Computed values

With r2SCAN on r2SCAN+rVV10 geometries, we obtain for a C atom (in C12H14O3Y; bonded to 3 C and Y; C-C 1.41 to 1.50 Å, C-Y 2.69 Å) of the adsorbed product of the step O-Y(MeCp)2* + O3 → O-Y(MeCp)(MeCpO3)* (earlier: Y(MeCp)3 binds at O-H and loses MeCp as MeCpH) on α-cristobalite SiO₂(101) surface with 4.9 single silanol groups per nm² (adsorption density 0.61 nm⁻²) (remark: the product may have lower forms) a Bader charge on C in the ground state of -0.12 e, an atoms-in-molecules (AIM) charge on C with the core vacancy present and its charge counted of -1.26 e and an extra electrons in the adsorbate's Bader volumes with the core hole relative to the ground state (overestimate of charge transfer) of 0.08.
Calculations on an O atom (of a hydroxyl; neighbours Zn at 2.02 Å (which has 4 O), Zn at 2.04 Å (5 O), In at 2.42 Å (5 O); H at 0.981 Å; 0.98 Å from the defect) at interstitial H (charge -1; as a hydroxyl; nearest metals Zn at 2.3 Å, Zn at 2.6 Å, In at 2.7 Å, In at 2.9 Å and In at 2.9 Å) in amorphous 5:1:6 indium-gallium-zinc oxide with r2SCAN ΔSCF (remark: a learned potential made the glass; it may ionize in a larger cell; metals trap two of the electrons, and in HSE06 such forms are almost never as stable as charge +1; includes a lasting rearrangement of the glass; without the cell's charged background, about 0.2 eV higher per unit of positive charge) yield an O 1s XPS binding energy shift vs. the mean over O atoms in the defect-free film of 1.04 eV.
Calculations on an O atom (bonded to 1 In and 3 Ga at 1.98 to 2.28 Å) in amorphous In-Ga-O with In:Ga = 1:5 (sample 7, generated by quenching, no defect introduced) with LAK on r2SCAN geometries (remark: such values missed their lab check; a learned potential made the glass) yield a ¹⁷O quadrupole coupling constant (C_Q) of -2.27 MHz.
Calculations on the removal of one surface atom as Ir(g) on bare Ir(100) following bromine adsorption, 0.9 × 10¹⁴ cm⁻² Br added (1.18 nm² slab cell) with r2SCAN+rVV10 (remark: not checked against measurements; an upper bound) yield an energy required for removal at the least strongly held site found, any ligands being taken from the surface of 7.92 eV.
With optB86b-vdW on r2SCAN geometries, we obtain for Hf on Si's site in NbSi2 [P6222] (rich limits set by the pure elements or spontaneous vacancies, ignoring other compounds) (remark: not checked against measurements) a solution energy of Hf under Nb-rich conditions, relative to bulk Hf of 0.79 eV and a solution energy of Hf under Si-rich conditions, relative to bulk Hf of 1.59 eV.
With r2SCAN+rVV10, we obtain for the reaction NH2* → NH* + H* (ligand's decomposition on a metal; following NH3 → NH2* + H) on bare Al(111) (1.10 nm² cell) a d(N–H) at the TS (bond cleaved) of 1.38 Å and a lower bound on ν_imag at the transition state of 1462 cm-1.
With r2SCAN+rVV10, we obtain for polar orthorhombic HfO₂ (space group Pca2_1) with 6.25% of the cations replaced by La and 6.25% by Ta (epitaxially strained to the (001) plane of the polar phase at -2% biaxial strain, in its own lowest-energy orientation, single Hf₂₈La₂Ta₂O₆₄ SQS) an effective coordination number of La of 6.8, a mean La bond length of 2.362 Å, an effective coordination number of Hf of 6.7, a mean Hf bond length of 2.131 Å, an effective coordination number of Ta of 6.5 and a mean Ta bond length of 2.043 Å.
With HSE06 (partly with r2SCAN force constants) + T-matrix and Boltzmann transport, we obtain for interstitial Cr in zinc-blende GaAs [F-43m] (charge +1, 5 unpaired electrons, no free-carrier scattering) (remark: the same calculation in r2SCAN missed its lab check on dopants that give free carriers; the defect's scattering is probably a little low; leaves out scattering by the defect's spin or reorientation) a defect concentration for a 10% reduction in lattice thermal conductivity at room temperature of 1.3e+19 cm⁻³ and a defect concentration for a 50% reduction in lattice thermal conductivity at room temperature of 2e+20 cm⁻³.